Q: What does rev-vdW-DF2 give for a HfPdSi(10-10) slab in P-62m, no. 189 (film 7.6 angstroms in thickness)?
A: The mean density of states in a window of roughly ±0.2 eV centred on EF is 0.493 states/eV per atom.

Task: estimate the PBEsol result for a CoFe3Pt4(110) slab in P4/mmm, no. 123 (film 7.6 angstroms in thickness).
Answer: mean density of states in a window of roughly ±0.2 eV centred on EF 1.066 states/eV per atom, spin polarization P close to the Fermi level -52.15 % and maximum site-projected spin moment 3.141 μB

Q: What does HSE06 give for the (10-10) surface of V6Au in R-3 (6.4 Å film)?
A: The mean density of states in a window of roughly ±0.2 eV centred on EF is 0.714 states/eV per atom.

Q: What does SOGGA give for a VW8(100) slab in I4/mmm, no. 139 (film 18.8 angstroms in thickness)?
A: The mean density of states in a window of roughly ±0.2 eV centred on EF is 0.637 states/eV per atom.

Q: What does r2SCAN give for a (10-10)-oriented surface of indium(I) selenide (In2Se) in P-3m1, no. 164 (film 10.5 angstroms in thickness)?
A: The mean density of states in a window of roughly ±0.2 eV centred on EF is 0.189 states/eV per atom.

Task: estimate the HSE06 result for a (100) film of TiMo2Al2 (about 10 Å thick (on the ordered crystal's own axes), with Co for the outermost Al).
Answer: mean density of states in a window of roughly ±0.2 eV centred on EF 0.430 states/eV per atom, spin polarization P close to the Fermi level 18.38 % and maximum site-projected spin moment 2.058 μB

Task: estimate the TASK result for an As2HfNi(001) slab in Pnma, no. 62 (film 19.4 angstroms in thickness).
Answer: mean density of states in a window of roughly ±0.2 eV centred on EF 0.458 states/eV per atom

Task: estimate the HSE06 result for a (001) film of Sr2PdIn2 (about 11 Å thick (on the ordered crystal's own axes)).
Answer: mean density of states in a window of roughly ±0.2 eV centred on EF 0.593 states/eV per atom

Task: estimate the r2SCAN result for a Bi2RhY(100) slab in P4/nmm, no. 129 (film 6.8 angstroms in thickness).
Answer: mean density of states in a window of roughly ±0.2 eV centred on EF 0.388 states/eV per atom

Task: estimate the optB86b-vdW result for Bi2HgSn2 in P4/mbm, no. 127.
Answer: mean density of states in a window of roughly ±0.2 eV centred on EF 0.481 states/eV per atom

Q: What does r²SCAN-L give for CaPPd2Si in I4mm, no. 107?
A: The mean density of states in a window of roughly ±0.2 eV centred on EF is 0.433 states/eV per atom.

Q: What does r²SCAN+SOC give for a RuSc2Zn4(100) slab in P4/nmm, no. 129 (film 6.7 angstroms in thickness)?
A: The mean density of states in a window of roughly ±0.2 eV centred on EF is 0.439 states/eV per atom.

Task: estimate the PBEsol result for the (001) surface of Ti2BN in Cmcm (4.5 Å film).
Answer: mean density of states in a window of roughly ±0.2 eV centred on EF 0.545 states/eV per atom

Task: estimate the r2SCAN result for the (11-20) surface of MgCuS2 in P3m1 (3.8 Å film).
Answer: mean density of states in a window of roughly ±0.2 eV centred on EF 0.696 states/eV per atom

Q: What does PBEsol give for a CoFeNi4Pt4(110) slab in P4mm, no. 99 (film 7.5 angstroms in thickness)?
A: The mean density of states in a window of roughly ±0.2 eV centred on EF is 1.281 states/eV per atom, the spin polarization P close to the Fermi level is -50.11 % and the maximum site-projected spin moment is 3.045 μB.

Q: What does HSE06 give for a CoFe4Ga2(0001) slab in R-3m, no. 166 (film 5.8 angstroms in thickness)?
A: The mean density of states in a window of roughly ±0.2 eV centred on EF is 0.249 states/eV per atom, the spin polarization P close to the Fermi level is -8.80 % and the maximum site-projected spin moment is 3.024 μB.

Task: estimate the HSEsol result for CoGaMn in I4mm, no. 107.
Answer: mean density of states in a window of roughly ±0.2 eV centred on EF 0.200 states/eV per atom, spin polarization P close to the Fermi level 19.58 % and maximum site-projected spin moment 3.747 μB

Q: What does r²SCAN+SOC give for an Al4PtRu3(11-20) slab in R-3m, no. 166 (film 4.2 angstroms in thickness)?
A: The mean density of states in a window of roughly ±0.2 eV centred on EF is 1.107 states/eV per atom.

Task: estimate the BEEF-vdW result for LaNNiSi in P4/nmm, no. 129.
Answer: mean density of states in a window of roughly ±0.2 eV centred on EF 0.492 states/eV per atom

Task: estimate the HSE06 result for a Cu2Sc2Sn(100) slab in Cmmm, no. 65 (film 8.3 angstroms in thickness) (remark: doubtful).
Answer: mean density of states in a window of roughly ±0.2 eV centred on EF 0.696 states/eV per atom

Q: What does HSE06 give for a Mo2TaW2(0001) slab in R-3m, no. 166 (film 13.7 angstroms in thickness)?
A: The mean density of states in a window of roughly ±0.2 eV centred on EF is 0.555 states/eV per atom.

Task: estimate the rMS-RPBEl result for a Cu3Sn(111) slab in Pm-3m, no. 221 (film 6.6 angstroms in thickness) (remark: doubtful).
Answer: mean density of states in a window of roughly ±0.2 eV centred on EF 0.315 states/eV per atom

Task: estimate the r2SCAN result for BaIrP2Rh in I-4m2, no. 119.
Answer: mean density of states in a window of roughly ±0.2 eV centred on EF 0.501 states/eV per atom

Task: estimate the LDA result for the (110) surface of SrCd2 in Imma (8.5 Å film).
Answer: mean density of states in a window of roughly ±0.2 eV centred on EF 0.752 states/eV per atom